{"formula": "SrTi₂HfO₆", "sg": "R32, No. 155", "case": "1.5 GPa", "xc": "PBE", "density of states within about 0.2 eV of the Fermi level [states/eV per atom]": 0.397, "spin polarisation near the Fermi level [%]": 50.43, "largest spin moment on one atom [μB]": 0.470}
{"formula": "Li2InSb", "sg": "P4/mmm", "case": "+0.8% biaxial strain in the (001) plane", "xc": "SCAN", "remark": "doubtful: the k-mesh, or the interpolation on it, may be too coarse", "energy relative to the unstrained cell [meV/atom]": 0.007, "mean in-plane stress, positive in tension [GPa]": 0.388}
{"formula": "SrPbCrNbO₆", "sg": "F4̄3m, No. 216", "xc": "PBE", "remark": "doubtful", "hole mass (harmonic mean over directions) [m_e]": 2.566}
{"formula": "perovskite potassium zinc fluoride", "case": "uniaxial [001] strain of -2%", "xc": "rSCAN", "mean electron effective mass [m_e]": 0.46}